PET-OMat-S (machine-learned potential) gives a freestanding sheet of VTe₂ (uniaxially strained in-plane by +0.75%, normal to a shortest lattice vector) an energy relative to the unstrained cell of 0.275 meV/atom and a uniaxial stress, positive in tension of 0.323 N/m. DFT (LDA) predicts that TaAs (I4₁md) ((001) biaxial strain, ε = -1.5%) has an energy relative to the unstrained cell of 8.419 meV/atom and a mean in-plane stress, positive in tension of -5.176 GPa.